First-principles data

CaMgRh2C2 (Fmmm), in the unit cell of CaMgRh2N2
functional: DFT (PBEsol)
remark: without LO-TO splitting
highest Γ-point phonon frequency: 1006 1/cm

MgPd2Al (P4/mmm)
functional: DFT (PBEsol)
density of states N(E) averaged over approximately E_F ± 0.4 eV: 0.365 states/eV per atom
ω_max(Γ) of the simulation cell: 311.6 1/cm

SrS3 (P-421m)
functional: hybrid DFT (HSE06)
atomic volume: 22.5 Å³ per atom

CaAl2TiO6 (R3)
functional: DFT (r2SCAN)
calculated bandgap energy: 3.64 eV

CsKAuAs (P21/m), under 2 GPa
functional: DFT (PBEsol)
atomic volume: 29.5 Å³ per atom

In2GaAlP4 (P3m1)
functional: DFT (r2SCAN)
density: 4.059 g cm⁻³
mean nearest-neighbor separation: 2.429 Å
a-axis length: 4.008 Å
c lattice constant: 13.24 Å
mean bond length between the P site and its 4 nearest neighbours: 2.465 Å

TiHfV2N4 (P3m1)
functional: TPSS
atomic volume: 11.5 Å³ per atom

KNa2VO4 (I-42m), under 7.5 GPa
functional: DFT (PBEsol)
calculated minimum direct band gap: 3.877 eV

CaMgAgEu (F-43m)
functional: PET-OMat-S (machine-learned potential)
remark: not the ground state
ΔE_f: -0.17 eV per atom

Ti2GeO (R-3m)
functional: hybrid DFT (HSE06)
atomic volume: 12.5 Å³ per atom

IrCuAl2 (P63mc)
functional: DFT (r2SCAN)
density of states N(E) averaged over approximately E_F ± 0.2 eV: 0.391 states/eV per atom

Sr2Ga2Al2TeS7 (Cm)
functional: DFT (r2SCAN)
ΔE_f: -1.45 eV per atom

SrPdAs (P63/mmc)
functional: DFT (r2SCAN)
ΔE_f: -1.09 eV per atom

AgCuAl2O4 (P-6m2), +0.5% (0001) biaxial strain
functional: DFT (r2SCAN)
atomic volume: 10.5 Å³ per atom

ZrVWSi6 (Fmm2)
functional: DFT (PBEsol)
remark: without LO-TO splitting
highest Γ-point phonon frequency: 401 1/cm

MgTiRhTl (F-43m)
functional: DFT (PBEsol)
calculated minimum direct band gap: 1.054 eV

Co2Sn3Pb (Fmm2)
functional: DFT (r2SCAN)
remark: doubtful: the cell and its end members may not have kept one structure
excess enthalpy over a mechanical mixture of I4/mcm CoSn2 and I4/mcm CoPb2: 20.93 meV per atom

HfVW2 (F-43m)
functional: DFT (PBEsol)
Θ_D (elastic): 289.6 K

CaGa2SiN4 (I-42m), at 12 GPa
functional: r²SCAN+D3(BJ)
remark: without LO-TO splitting
highest Γ-point phonon frequency: 923 1/cm

Al5P2AsSb2 (R3m), -2% biaxial strain in the (0001) plane
functional: DFT (PBEsol)
atomic volume: 23.5 Å³ per atom

Ni5GeAs (P4/mmm)
functional: BEEF-vdW
atomic volume: 12.5 Å³ per atom

LuScAu2O6 (P2/m)
functional: DFT (r2SCAN)
ΔE_f: -1.95 eV per atom

CuAlS2 (P63/mmc)
functional: DFT (LDA)
lowest optical-branch frequency at the BZ center (negative for an imaginary mode): 22.98 1/cm
mean clamped-ion dielectric constant: 7.211
directionally averaged long-wavelength refractive index: 2.685
experiment: CuAlS2 (chalcopyrite, I-42d): refractive index 2.4

K3Ag3Bi2 (R-3m)
functional: DFT (LDA)
calculated bandgap energy: 0.97 eV

Ga3TeSe2 (Cm)
functional: PET-OMAD-S+D3(BJ) (machine-learned potential)
ΔE_f: -0.42 eV per atom

Sc4PdAg3 (P4/mmm)
functional: AM05
remark: doubtful: it includes the strain energy of another functional's geometry
ΔE_f: -0.44 eV per atom

CsLaTe2 (R3m), +1.2% uniaxial deformation along [11-20]
functional: rVV10
calculated bandgap energy: 1.60 eV

Sc6CoIr3Sn2 (I4mm)
functional: SevenNet-0 (machine-learned potential)
ΔE_f: -0.84 eV per atom

CdY2SiO6 (R-3)
functional: sX-LDA
calculated bandgap energy: 5.00 eV

HgTe (P63/mmc)
functional: DFT (r2SCAN)
density of states N(E) averaged over approximately E_F ± 0.2 eV: 0.414 states/eV per atom
average Fermi velocity: 6.388 10⁵ m/s

Ba2AlNbO6 (Fm-3m)
functional: optPBE-vdW
remark: doubtful
effective mass of electrons: 1.12 mₑ

ZrTaAl4 (F-43m)
functional: DFT (r2SCAN)
density: 6.374 g cm⁻³
mean nearest-neighbor separation: 2.745 Å
a-axis length: 7.344 Å
mean bond length between the Zr site and its 16 nearest neighbours: 3.079 Å